Computed values

Q: What does r2SCAN meta-GGA give for orthorhombic Y2AsSe (Pmmn)?
A: The Debye temperature from elastic wave velocities is 348.4 K.

Q: What does DFT (PBEsol) give for cubic FeRuRhGe (F-43m)?
A: The Debye temperature from elastic wave velocities is 416.9 K.

Q: What does DFT (PBEsol) give for HfW2ZrSi4 (Pm)?
A: The Debye temperature from elastic wave velocities is 436.4 K.

Q: What does DFT-LDA give for trigonal Li2BaCaP2 (P-3m1)?
A: The Debye temperature from elastic wave velocities is 403.8 K.

Task: estimate the rigid-ion Morse (force field) result for monoclinic Ba2Sr2CaO5 (Cm).
Answer: Debye temperature from elastic wave velocities 337.2 K

Task: estimate the BEEF-vdW result for BiAlO2S (P4mm).
Answer: Debye temperature from elastic wave velocities 376.8 K

Q: What does DFT (PBEsol) give for monoclinic RbNaZnO2 (C2/m)?
A: The Debye temperature from elastic wave velocities is 334.4 K.

Q: What does DFT (PBEsol) give for Hg2TiSe2S2 (Fmm2)?
A: The Debye temperature from elastic wave velocities is 148.2 K and the harmonic average of the effective mass of holes over crystal directions is 0.537 m_0.

Q: What does DFT (PBEsol) give for ZnSiSb2 (I-42d)?
A: The Debye temperature from elastic wave velocities is 274.8 K.

Q: What does PET-OMat-S (machine-learned potential) give for orthorhombic Sr4SeS3 (Cmmm)?
A: The Debye temperature from elastic wave velocities is 304.5 K.

Q: What does r2SCAN meta-GGA give for orthorhombic CuNb5 (Cmmm)?
A: The Debye temperature from elastic wave velocities is 297.2 K.

Q: What does DFT (PBEsol) give for trigonal NaScTe2 (P-3m1)?
A: The Debye temperature from elastic wave velocities is 229.3 K.